Computed values

DFT-HSE06 predicts that a defect pair of O-site N and Al-site Ga (N<sub>O</sub>–Ga<sub>Al</sub>) in α-alumina (charge 0, spin 1/2, about C1 symmetry, nucleus: Al with 5 O at 1.86 to 2.00 Å and 1 N at 1.89 Å, 1.89 Å from the atom with the most spin) has a ²⁷Al C<sub>Q</sub> of -6.12 MHz, an electric field gradient asymmetry parameter of 0.44, a spin-up minus spin-down electron count in the atom's Voronoi cell of 0.002 electrons, a s-orbital spin population in the atom's PAW sphere of -0.002 electrons, a site-projected net spin of p character (PAW sphere) of -0.003 electrons and an integrated d spin density inside the atomic PAW sphere of 0.002 electrons.
LAK on r²SCAN geometries predicts that a Ga atom (bonded to 4 O; 3.16 Å from the defect) at interstitial H (charge -1; as H on metal; nearest metals In at 1.8 Å, Zn at 1.9 Å, Zn at 2.5 Å, Zn at 3.0 Å and Zn at 3.0 Å) in amorphous In-Ga-Zn oxide (In:Ga:Zn = 1:3:6) (remark: such values missed their lab check; a learned potential made the glass; usually not the lowest form at this charge) has a quadrupole interaction constant C_Q of the ⁷¹Ga nucleus of -15.1 MHz.
DFT-r2SCAN predicts that hexagonal SiC (4H, P6₃mc) containing 7.6×10²⁰ O atoms/cm³ in place of 1.56% of the Si atoms (periodic array of neutral dopants, site beside 4 C (hexagonal), at the undoped r2SCAN lattice, lowest competing form, moved to the site beside 4 C (quasi-cubic), site symmetry m) (remark: not checked against measurements) has an energy relative to the preferred form with site symmetry m of 0.01 eV, an average bond length around O of 2.005 Å, a smallest interatomic separation between O and its nearest neighbors (NN) of 1.546 Å, a longest O nearest-neighbor bond length of 2.462 Å, a distance of O from the ideal lattice position of 0.46 Å and a magnetic moment per dopant atom of 2 μ_B.
r²SCAN+rVV10 predicts that the etch step (*As)2(*AsF)GaF → the surface without it + GaF(g) (GaF leaving; once the site has reacted with 1 F2) on bare GaAs(110) (1.35 nm² cell) (remark: a structure isn't fully relaxed; it's only for a move to another site; the saddle may be that of another motion) has a change in surface-normal dipole per cell at the TS vs. the pre-reaction surface (outward positive) of 0.09 e Å.
PBEsol (partly with r²SCAN force constants) + T-matrix and Boltzmann transport gives Zn-site Au (Au<sub>Zn</sub>) in B4 zinc oxide (charge +1, Au relaxed off the site, no free-carrier scattering, 1e20 defects/cm³, averaged over directions) (remark: the same calculation in r2SCAN missed its lab check on dopants that give free carriers; the defect's scattering is probably a little low; sensitive to a small gap between the defect's levels) a phonon thermal conductivity at 300 K with mean free paths limited to 20 nm by boundary scattering of 8.15 W m⁻¹ K⁻¹, a phonon thermal conductivity at 300 K with mean free paths limited to 100 nm by boundary scattering of 13.3 W m⁻¹ K⁻¹ and a phonon thermal conductivity at 300 K with mean free paths limited to 1000 nm by boundary scattering of 18.9 W m⁻¹ K⁻¹.
r²SCAN+rVV10//rev-vdW-DF2 gives the reaction Ir(EtCp)(chd)* → Ir(cyclo[CH2CHCHCHCHCH])(EtCp)* + H* on Ir(211) precovered with 7.7 O per nm² (1.82 nm² cell, chd: 1,3-cyclohexadiene) (remark: the same calculation in rev-vdW-DF2 missed its lab check on clean surfaces' barriers; an adsorbate's ring lies on the surface, and has nearly left its metal; a lower path may have been missed) a barrier height from the adsorbed reactant to the transition state of 0.13 eV.
HISS predicts that a defect pair of the Cl interstitial and a substitutional As atom (Cl<sub>i</sub>–As<sub>Si</sub>) in diamond cubic silicon in Fd-3m (net spin 1 μB at charge +1 and 0 μB at charge 0, in a metastable form at charge 0) (remark: one charge is never the lowest (negative U); such values missed their lab check) has a structural relaxation energy of the q = +1 state from the atomic positions of the q = 0 state of 0.33 eV and a structural relaxation energy of the q = 0 state from the atomic positions of the q = +1 state of 0.24 eV.
RPBE//r²SCAN+rVV10 predicts that the etch step (*As)2(*AsF)InF → the surface without it + InF(g) (InF leaving; once the site has reacted with 1 F2) on bare InAs(110) (1.57 nm² cell) (remark: not checked against measurements; a higher saddle may lie on the way; a spin crossing wasn't calculated; it's only for a move to another site; the saddle may be that of another motion) has an E<sub>a</sub>,overall (largest rise from any state to a later one, incl. desorption) of 1.47 eV.